## amorphous In-Ga-Zn-O (In:Ga:Zn = 5:1:3), Ga atom (bonded to 4 O at 1.77 to 1.95 Å), defect-free, quenched sample 1
LAK on r2SCAN geometries results
remark: such values missed their lab check; a learned potential made the glass
⁷¹Ga quadrupole coupling C_Q (eQV_zz/h): 22.5 MHz

## 4-layer stack of H-MoTe2 in AbA BcB AbA BcB stacking, sites lettered from the bottom, anions in capitals
rev-vdW-DF2 with spin-orbit coupling results
remark: not checked against measurements
theoretical energy band gap: 0.79 eV